DFT results

Crystal, Space group, Method, Result
NiBSb2, "P-1, no. 2", r2SCAN+rVV10, calculated density 6.76 g/cm^3; energy relative to the most stable decomposition products 109 meV/atom; cohesive energy E_c 4.25 eV atom⁻¹; D(E_F) 0.32 per eV per atom
MgTaO, C2/m, DFT-r2SCAN, calculated density 9.91 g/cm^3; energy relative to the most stable decomposition products 60 meV/atom; cohesive energy E_c 6.09 eV atom⁻¹; D(E_F) 0.36 per eV per atom
Zn2SnSb2Te, "R3m, no. 160", r2SCAN+rVV10, calculated density 5.70 g/cm^3; D(E_F) 0.067 per eV per atom
ZnSiO2, "P-3, no. 147", DFT-r2SCAN, calculated density 3.42 g/cm^3; energy relative to the most stable decomposition products 37 meV/atom; cohesive energy E_c 5.18 eV atom⁻¹; D(E_F) 0.05 per eV per atom
Ag3B2, "P-1, no. 2", DFT-r2SCAN, calculated density 8.60 g/cm^3; energy relative to the most stable decomposition products 97 meV/atom; D(E_F) 0.22 per eV per atom
SrW4Ge, "Pmma, no. 51", DFT-r2SCAN, calculated density 11.84 g/cm^3; energy relative to the most stable decomposition products 107 meV/atom; cohesive energy E_c 6.39 eV atom⁻¹; D(E_F) 0.36 per eV per atom
AgFe2SnC2O4F12, "C2/m, no. 12", r2SCAN+rVV10, calculated density 3.44 g/cm^3; energy relative to the most stable decomposition products 34 meV/atom; cohesive energy E_c 4.55 eV atom⁻¹
barium manganese arsenide, "I4/mmm, no. 139", DFT-r2SCAN, calculated density 5.64 g/cm^3; cohesive energy E_c 3.84 eV atom⁻¹